First-principles data

| Compound | Symmetry | System | Theory | Work function [eV] |
|---|---|---|---|---|
| Ta3VO8 | Cm | (001) surface, ending in O over O and TaO | r²SCAN | 2.18 |